Simulation summary

Calculations on a Zn atom (bonded to 4 O; 3.43 Å from the defect) at an O vacancy holding one H (charge +1; as H on metal; the missing O was bonded to 1 Ga and 3 Zn; nearest metals Ga at 1.9 Å, Zn at 2.1 Å, Zn at 2.7 Å, Zn at 3.3 Å and Zn at 3.4 Å) in low-density non-crystalline InGaZnO$_{4}$ (mass density 5.53 g/cm³) with r²SCAN (remark: such values missed their lab check; a learned potential made the glass; the sign means little, as η is near 1) yield a quadrupole coupling C_Q of ⁶⁷Zn of -25.1 MHz and a field-gradient asymmetry η of 0.99.